N diffusion along the (11-23)[1-100] symmetric tilt grain boundary in hcp Ru; r2SCAN (remark: this method missed its lab check); segregation energy from its most stable site in bulk Ru (negative if bound): -1.54 eV
interphase-boundary diffusion of Nb along coincidence-matched Ru(0001)/Ti-terminated TiN(111), matched at 16:13 surface cells, rotated by 13.9°, TiN strained by 0.3% and 0.3%; RPBE (remark: the same calculation in r2SCAN missed its lab check; an idealized interface); segregation energy from its most stable site in bulk Ru (negative if bound): -0.17 eV
Cu diffusion along the coincidence interface of Ru(0001) with β-Si3N4(0001), matched at 25:3 surface cells, rotated by 30°, Si3N4 strained by 2.6% and 2.6%; r2SCAN (remark: this method missed its lab check; an idealized interface); segregation energy from its most stable site in bulk Ru (negative if bound): -0.97 eV